DFT results

Compound  Space group  Method  Result
Ba2RhO4  I4/mmm  r2SCAN  colour CIELAB (L*) 48; colour CIELAB (a*) 9; colour CIELAB (b*) 3; colour CIELAB (C*) 9
K4Au3I  R-3m  r2SCAN  formation energy -0.63 eV/atom
SrAg$_{11}$Zn intermetallic  C2/m, No. 12  r2SCAN  calculated band gap 0.00 eV
La$_5$B$_2$N$_6$  C2/m, No. 12  r2SCAN  interband ε2 (3 eV) 4.1; interband ε2 (5 eV) 6.1